DFT results

With r2SCAN meta-GGA, we obtain for Ta₃NiGe₂Si₂ (Pmm2) a V/N of 15 Å^3/atom.
With HSE06 hybrid DFT, we obtain for Mo2InGaO8 (Imm2) (+4.5% shear strain between [001] and [010]) a magnetic moment per atom of 0.2 μB/atom.
With DFT-LDA, we obtain for CrIr₇ (Fm3̄m) a magnetic moment per atom of 0.1 μB/atom.
Calculations on Ag₅Sn (Amm2) with r2SCAN meta-GGA yield a mass density of 9.859 g/cc, a mean NN distance of 2.895 Å, a lattice constant a of 4.778 Å, a lattice parameter b of 3.061 Å, a lattice parameter c of 15.16 Å and a mean bond length between the Sn site and its 12 nearest neighbours of 2.995 Å.
With r2SCAN meta-GGA, we obtain for Rb₂KAg₃Sb₂ (R3̄m) a V/N of 33 Å^3/atom.
Calculations on Ti₄PtGa (I422) with r2SCAN meta-GGA yield a mass density of 7.579 g/cc, a mean NN distance of 2.648 Å, a lattice constant a of 6.254 Å, a lattice parameter c of 5.112 Å and a mean bond length between the Ti site and its 15 nearest neighbours of 3.055 Å.
With DFT (PBEsol), we obtain for Cu₇Au (P6̄m2) a V/N of 12 Å^3/atom.
Calculations on GeSeS (P4̄m2) with rev-vdW-DF2 (remark: doubtful: the cell is unstable against strain in DFT) yield a bulk modulus B of 32 GPa.
With HSE06 hybrid DFT, we obtain for Na₂CdBr₄ (Cmmm) a lattice constant a of 8.548 Å, a lattice parameter b of 11.95 Å, a lattice parameter c of 4.128 Å, a mass density of 3.766 g/cc, a mean NN distance of 2.852 Å and a shortest Cd–neighbor distance in the first coordination shell of 2.790 Å.
Calculations on Re₇Fe (Fm3̄m) with MACE-MPA-0 (machine-learned potential) yield a longitudinal sound speed in the polycrystalline material of 4.931 km/s, a transverse elastic wave velocity in the polycrystal of 2.526 km/s and a θD from elastic constants of 344.2 K.
Calculations on CdPb4Se5 (I4/mmm) with r2SCAN meta-GGA yield a heat of formation of -0.7 eV/atom.
With HSE06 hybrid DFT, we obtain for SbAlB₂P₄ (P3m1) a calculated bandgap energy of 0.0 eV.
Calculations on HgCdSeTe (P3m1) (uniaxial strain ε = +2.4% along [11̄00]) with r2SCAN meta-GGA yield an E_strained − E_unstrained of 1.943 meV per atom and a uniaxial stress σ (positive in tension) of 0.903 GPa.
With GW (G₀W₀@HSE06), we obtain for Pb2In2O5 (Immm) a calculated bandgap energy of 2.5 eV.
Calculations on Zr₂MnFeIr₂Al₂ (P4̄m2) with DFT (PBEsol) (remark: without LO-TO splitting) yield a maximum zone-center phonon frequency (no LO-TO splitting) of 344 1/cm.
Calculations on CuAu₅In₂ (Pmm2) ((010) in-plane biaxial strain of -2%) with r2SCAN meta-GGA yield a lattice constant a of 4.535 Å, a lattice parameter b of 6.252 Å, a lattice parameter c of 5.021 Å, a mass density of 14.91 g/cc, a mean NN distance of 2.828 Å and a shortest In–neighbor distance in the first coordination shell of 2.828 Å.